First-principles data

Cu5Mo2Ti3 [P3m1] by LAK => D(E) averaged from about 0.2 eV below to about 0.2 eV above EF 0.909 states/eV per atom